Simulation summary

1. MgDy₂S₃ (P3̄m1, #164): PET-OMat-S (machine-learned potential) VRH shear modulus G 41.46 GPa, modulus of elasticity (Hill average) 106.7 GPa, elastic stiffness coefficient c11 130.5 GPa, elastic stiffness coefficient c12 56.20 GPa, elastic stiffness coefficient c13 62.64 GPa, elastic stiffness coefficient c33 127.4 GPa
2. BeCu2SiTe4 (I-42m): r²SCAN a 5.811 Å, unit-cell edge length c 11.90 Å, density 5.572 g/cc, avg. NN distance rNN 2.517 Å